* Hf3Ti2Se8Te2 (space group Cm), sheet, 1 layer: r²SCAN+D3(BJ) formation energy per atom -1.24 eV atom⁻¹